Computed values

According to HSE06, a neutral vacancy on the Cd sublattice (site 1 of 3) in Cd<sub>3</sub>InAlO<sub>6</sub> in R3m, no. 160 (33-atom supercell, referenced to the pure elements) (remark: doubtful: it includes the strain energy of another functional's geometry) has a formation enthalpy of 5.89 eV.
According to r²SCAN+rVV10, a Rb-for-K substitution in rhombohedral potassium niobate in R3m, no. 160 (1 out of 7) has a ΔE<sub>sub</sub> of 0.36 eV.
According to PBEsol, a (10-10) slab of Li<sub>3</sub>CeSb<sub>2</sub> in P-3m1, no. 164 (film thickness 7.9 Å) has an E<sub>surf</sub> of 1.00 J/m².
At the SevenNet-0 (machine-learned potential) level, a (101) slab of La<sub>6</sub>Sn<sub>3</sub>O<sub>2</sub> in I4/mmm, no. 139 (film thickness 9.5 Å) shows an E<sub>surf</sub> of 0.62 J/m².
At the PBEsol level, a Zn-for-In substitution in MgInGaO<sub>4</sub> in Imma, no. 74 (1 out of 4) shows a ΔE<sub>sub</sub> of 1.89 eV.
At the r2SCAN level, a (001) slab of potassium nitrite (KNO<sub>2</sub>) in P2<sub>1</sub>/c, no. 14 (film thickness 10.1 Å) shows a VBM depth below vacuum of 5.39 eV.
According to rVV10, an ultrathin sheet of NiI<sub>3</sub> in R-3, no. 148 (thickness 1 layer) has a spin polarisation near the Fermi level of 90.32 % and a maximum atom-resolved spin moment of 0.728 μB.
At the r2SCAN level, a Pd-for-Ir substitution in Cs<sub>2</sub>KIrBr<sub>6</sub> in Fm-3m, no. 225 (1 out of 4) shows a ΔE<sub>sub</sub> of 0.31 eV.
At the revTPSS level, a neutral W vacancy (next to 4 Ga and 6 Si) in W2GaSi3 in P4mm (24-atom cell) shows an electronic DOS in a window of about ±0.4 eV centered on the Fermi energy of 0.397 states/eV per atom.
At the r2SCAN level, a neutral vacancy on the P sublattice in YCuP in P6<sub>3</sub>/mmc, no. 194 (24 atoms per supercell) shows an electronic DOS in a window of about ±0.4 eV centered on the Fermi energy of 0.506 states/eV per atom.
According to r2SCAN, CrW<sub>5</sub>B<sub>8</sub> in C2, no. 5 (remark: doubtful) has a mixing enthalpy with respect to Immm Cr<sub>3</sub>B<sub>4</sub> and Immm W<sub>3</sub>B<sub>4</sub> of -15.26 meV per atom.
At the HSE06 level, a (100) slab of manganese aluminum (MnAl) in Pmma, no. 51 (film thickness 8.5 Å) shows a theoretical bandgap of 0.00 eV.
According to r2SCAN, a (010) slab of CsRb<sub>4</sub>F<sub>5</sub> in C2/m, no. 12 (film thickness 8.0 Å) has an EA of 0.38 eV.
According to PBEsol, a (11-20) slab of KTbS<sub>2</sub> in R-3m, no. 166 (film thickness 8.0 Å) has a VBM depth below vacuum of 3.56 eV.
At the PBEsol level, Mg<sub>5</sub>Zn<sub>4</sub> in I4/mmm, no. 139 shows a theoretical bandgap of 0.00 eV.
According to r2SCAN, a neutral Li interstitial in Ba3Sc2O7 in I4/mmm (60-atom cell, from the pure elements) (remark: doubtful: a missing or small moment may come from starting with too little spin, or none) has a formation enthalpy of -2.43 eV.